{"formula": "orthorhombic Br9Nb2S4Tl5", "sg": "Immm, no. 71", "case": "point defect Zr_Nb", "xc": "the study of a defect (r²SCAN+rVV10, against HSE06's band edges)", "defect's formation energy in mid-gap, under the growth that favours it [eV]": 0.60}
{"formula": "trigonal BaCa2I6 (barium calcium iodide)", "sg": "P-31m, no. 162", "xc": "r²SCAN+rVV10", "shear modulus [GPa]": 6, "Young's modulus [GPa]": 17}